According to LAK on r2SCAN geometries, an In atom (bonded to 6 O at 2.15 to 2.35 Å) in amorphous InGaZnO4 cooled from the melt at 270 K/ps (pristine structure from quench run 5) (remark: such values missed their lab check, which had only other elements; a learned potential made the glass) has a QCC C_Q for In-115 of -155 MHz.